Simulation summary

scalar-relativistic r2SCAN run on single gas-phase pair of neutral La and Lu atoms, lowest electronic state found, head-on collision, by centre-of-mass energy (remark: not checked against measurements; r2SCAN's free La atom has a configuration that isn't the lowest in CCSD(T)) finished: closest-approach distance at 1 eV = 2.125 Å, closest-approach distance at 3 eV = 2.004 Å, closest-approach distance at 10 eV = 1.781 Å, closest-approach distance at 30 eV = 1.531 Å, closest-approach distance at 100 eV = 1.247 Å
scalar-relativistic LDA run on an isolated pair of neutral Ir and Tl atoms, lowest electronic state found, head-on collision, by centre-of-mass energy (remark: not checked against measurements) finished: closest-approach distance at 300 eV = 1.037 Å, closest-approach distance at 1000 eV = 0.791 Å, closest-approach distance at 3000 eV = 0.596 Å
scalar-relativistic CCSD(T) run on single gas-phase pair of neutral In and Sb atoms, lowest electronic state found, head-on collision, by centre-of-mass energy (remark: not checked against measurements) finished: closest-approach distance at 1 eV = 2.133 Å, closest-approach distance at 3 eV = 1.987 Å, closest-approach distance at 10 eV = 1.761 Å, closest-approach distance at 30 eV = 1.513 Å, closest-approach distance at 100 eV = 1.235 Å
scalar-relativistic CCSD(T) run on single gas-phase pair of neutral Be and Ar atoms, lowest electronic state found, head-on collision, by centre-of-mass energy (remark: not checked against measurements) finished: closest-approach distance at 1 eV = 2.136 Å, closest-approach distance at 3 eV = 1.625 Å, closest-approach distance at 10 eV = 1.265 Å, closest-approach distance at 30 eV = 0.997 Å, closest-approach distance at 100 eV = 0.697 Å, closest-approach distance at 300 eV = 0.4521 Å
scalar-relativistic ωB97M-V run on an isolated pair of neutral Ag and Cs atoms, lowest electronic state found, head-on collision, by centre-of-mass energy (remark: not checked against measurements) finished: closest-approach distance at 1 eV = 2.236 Å, closest-approach distance at 3 eV = 2.063 Å, closest-approach distance at 10 eV = 1.796 Å, closest-approach distance at 30 eV = 1.528 Å, closest-approach distance at 100 eV = 1.238 Å, closest-approach distance at 300 eV = 0.992 Å
scalar-relativistic r2SCAN run on single gas-phase pair of neutral Fe and Br atoms, lowest electronic state found, head-on collision, by centre-of-mass energy (remark: not checked against measurements) finished: closest-approach distance at 1 eV = 1.679 Å, closest-approach distance at 3 eV = 1.611 Å, closest-approach distance at 10 eV = 1.462 Å, closest-approach distance at 30 eV = 1.262 Å, closest-approach distance at 100 eV = 1.012 Å, closest-approach distance at 300 eV = 0.794 Å
scalar-relativistic MP2 run on an isolated pair of neutral N and Cr atoms, lowest electronic state found, head-on collision, by centre-of-mass energy (remark: not checked against measurements) finished: closest-approach distance at 1 eV = 1.193 Å, closest-approach distance at 3 eV = 1.150 Å, closest-approach distance at 10 eV = 1.048 Å, closest-approach distance at 30 eV = 0.899 Å, closest-approach distance at 100 eV = 0.712 Å, closest-approach distance at 300 eV = 0.540 Å
scalar-relativistic PBE0 run on an isolated pair of neutral O and Ni atoms, lowest electronic state found, head-on collision, by centre-of-mass energy (remark: not checked against measurements) finished: closest-approach distance at 1 eV = 1.252 Å, closest-approach distance at 3 eV = 1.207 Å, closest-approach distance at 10 eV = 1.101 Å, closest-approach distance at 30 eV = 0.948 Å, closest-approach distance at 100 eV = 0.735 Å, closest-approach distance at 300 eV = 0.552 Å
scalar-relativistic ωB97M-V run on an isolated pair of neutral Xe and Au atoms, lowest electronic state found, head-on collision, by centre-of-mass energy (remark: not checked against measurements) finished: closest-approach distance at 1 eV = 2.343 Å, closest-approach distance at 3 eV = 2.111 Å, closest-approach distance at 10 eV = 1.839 Å, closest-approach distance at 30 eV = 1.578 Å, closest-approach distance at 100 eV = 1.290 Å, closest-approach distance at 300 eV = 1.039 Å
scalar-relativistic MP2 run on an isolated pair of neutral Be and Ne atoms, lowest electronic state found, head-on collision, by centre-of-mass energy (remark: not checked against measurements) finished: closest-approach distance at 1000 eV = 0.1995 Å, closest-approach distance at 3000 eV = 0.1052 Å
scalar-relativistic MP2 run on single gas-phase pair of neutral P and Zr atoms, lowest electronic state found, head-on collision, by centre-of-mass energy (remark: not checked against measurements) finished: closest-approach distance at 1 eV = 1.707 Å, closest-approach distance at 3 eV = 1.650 Å, closest-approach distance at 10 eV = 1.510 Å, closest-approach distance at 30 eV = 1.295 Å, closest-approach distance at 100 eV = 1.028 Å, closest-approach distance at 300 eV = 0.771 Å
scalar-relativistic Hartree-Fock run on an isolated pair of neutral Br and W atoms, lowest electronic state found, head-on collision, by centre-of-mass energy (remark: not checked against measurements; lacks spin-orbit coupling, which matters here) finished: closest-approach distance at 1 eV = 1.968 Å, closest-approach distance at 3 eV = 1.879 Å, closest-approach distance at 10 eV = 1.700 Å, closest-approach distance at 30 eV = 1.468 Å, closest-approach distance at 100 eV = 1.181 Å
scalar-relativistic LDA run on single gas-phase pair of neutral Cd and Lu atoms, lowest electronic state found, head-on collision, by centre-of-mass energy (remark: not checked against measurements) finished: closest-approach distance at 1 eV = 2.271 Å, closest-approach distance at 3 eV = 2.073 Å, closest-approach distance at 10 eV = 1.779 Å, closest-approach distance at 30 eV = 1.495 Å, closest-approach distance at 100 eV = 1.201 Å, closest-approach distance at 300 eV = 0.955 Å
scalar-relativistic Hartree-Fock run on single gas-phase pair of neutral Sb and Xe atoms, lowest electronic state found, head-on collision, by centre-of-mass energy (remark: not checked against measurements) finished: closest-approach distance at 1 eV = 3.090 Å, closest-approach distance at 3 eV = 2.595 Å, closest-approach distance at 10 eV = 2.041 Å, closest-approach distance at 30 eV = 1.684 Å, closest-approach distance at 100 eV = 1.317 Å, closest-approach distance at 300 eV = 1.026 Å
scalar-relativistic r2SCAN run on single gas-phase pair of neutral Xe and Bi atoms, lowest electronic state found, head-on collision, by centre-of-mass energy (remark: not checked against measurements) finished: closest-approach distance at 300 eV = 1.070 Å, closest-approach distance at 1000 eV = 0.798 Å, closest-approach distance at 3000 eV = 0.583 Å
scalar-relativistic MP2 run on single gas-phase pair of neutral Ti and V atoms, lowest electronic state found, head-on collision, by centre-of-mass energy (remark: not checked against measurements) finished: closest-approach distance at 100 eV = 0.890 Å, closest-approach distance at 300 eV = 0.690 Å, closest-approach distance at 1000 eV = 0.4947 Å, closest-approach distance at 3000 eV = 0.3313 Å